Simulation summary

R8 germanium in R$\bar{3}$, neutral single vacancy (site 1 of 2), 32 atoms per supercell, pure elements as reference / SCAN (remark: doubtful: it includes the strain energy of another functional's geometry) / formation energy 1.85 eV
VTaSe4 in P-6m2, neutral Se vacancy (next to 3 V), under -0.8% of biaxial strain in the (0001) plane, 24-atom cell / LDA / density of states within about 0.4 eV of the Fermi level 0.612 states/eV per atom
tetragonal cupric oxide (CuO) in P4$_{2}$/mmc, (101) slab, 12.6 Å thin film / PBEsol / density of states within about 0.2 eV of the Fermi level 0.595 states/eV per atom
monoclinic ZrPtP$_{2}$F$_{2}$ in Pm, freestanding sheet, 1-layer slab / PBE+D3(BJ) / mean distance to the nearest neighbour 2.151 Å / height between the outermost atoms 4.405 Å